First-principles data

Mg$_{2}$TaN$_{3}$ in Cmc2$_{1}$, #36 / a fit to the RPA's screening (on r2SCAN's bands) / screening parameter μ 1.33 Å⁻¹
Mo$_{16}$S$_{31}$ in R3m, #160 / a fit to the RPA's screening (on r2SCAN's bands) / screening parameter μ 1.36 Å⁻¹
BiSbO$_{3}$ in P4$_{1}$, #76 / a fit to the RPA's screening (on r2SCAN's bands) / screening parameter μ 1.30 Å⁻¹
LiNb$_{13}$O$_{33}$ in C2/m, #12 / a fit to the RPA's screening (on r2SCAN's bands) / screening parameter μ 1.28 Å⁻¹
ordered BeSe$_{0.5}$S$_{0.5}$ in P$\bar{4}$m2, #115 / a fit to the RPA's screening (on r2SCAN's bands) / screening parameter μ 1.30 Å⁻¹
wurtzite aluminum antimonide in P6$_{3}$mc, #186 / a fit to the RPA's screening (on r2SCAN's bands) / screening parameter μ 1.13 Å⁻¹
ordered BeTe$_{0.25}$Se$_{0.75}$ in I$\bar{4}$2m, #121 / a fit to the RPA's screening (on r2SCAN's bands) / screening parameter μ 1.26 Å⁻¹
wurtzite aluminum nitride / a fit to the RPA's screening (on r2SCAN's bands) / screening parameter μ 1.38 Å⁻¹